{"formula": "NbSSe", "case": "sheet", "xc": "PBE", "remark": "doubtful", "work function [eV]": 5.71}
{"formula": "Se1 Sn1 Te1", "case": "sheet", "xc": "LDA", "remark": "doubtful", "work function [eV]": 5.62}
{"formula": "ordered Hf0.5Zr0.5PBr", "case": "sheet", "xc": "PBE", "work function [eV]": 5.07}
{"formula": "Ge2 P2 Te1", "case": "sheet", "xc": "r2SCAN+D3(BJ)", "work function [eV]": 5.06}
{"formula": "Re1 Se4 Ti1", "case": "sheet", "xc": "MS2", "work function [eV]": 5.40}
{"formula": "In1 Sb1 Te3", "case": "sheet, ε_biax = +1.5% in plane", "xc": "PBE", "work function [eV]": 5.09}
{"formula": "Hf2 Se6 V1", "case": "sheet", "xc": "BLYP", "work function [eV]": 5.29}
{"formula": "TaSe2", "case": "sheet", "xc": "rVV10", "remark": "doubtful", "work function [eV]": 4.74}
{"formula": "Se4 Sn1 Zr1", "case": "sheet, cell parameters taken from ZrSnS4", "xc": "PBEsol", "work function [eV]": 5.53}
{"formula": "zirconium silicon telluride", "case": "sheet", "xc": "LDA", "work function [eV]": 4.96}
{"formula": "TiTe2", "case": "sheet, +2.4% biaxial strain in its plane", "xc": "r²SCAN", "work function [eV]": 5.02}
{"formula": "carbon", "case": "sheet, +1% in-plane uniaxial strain perpendicular to the shortest lattice vector", "xc": "PW91", "work function [eV]": 4.51}